Calculated properties

compound & symmetry & case & functional & remark & result \\
\hline
AlIn3As3Sb & Pmm2 & at p = 0.5 GPa & GGA-PBEsol & without LO-TO splitting & highest phonon wavenumber at q = 0 (without LO–TO splitting) 334 cm-1 \\
LiLaCoAl2 & P4/mmm & - & r²SCAN & - & volumetric mass density 4.460 g/cc; nearest-neighbor distance averaged over all atoms 2.467 Å; a-axis length 4.520 Å; lattice constant c 4.715 Å; mean Li-site bond distance (CN = 2) 2.358 Å \\